r2SCAN gives NiNaCl4 (Fdd2) a calculated energy gap of 0.8 eV.